First-principles data

formula; case; theory; minimum F-Hf distance between adsorbate F and surface Hf [angstrom]; minimum B-O distance between adsorbate B and surface O [angstrom]; largest change in d(B–F) from the free to the adsorbed molecule [angstrom]
BF3 adsorbed on hydroxylated m-HfO2(-111), 2.3 terminal + 2.3 bridging OH nm⁻²; 0.76 intact molecules per nm²; r2SCAN+rVV10; 2.28; 1.45; 0.144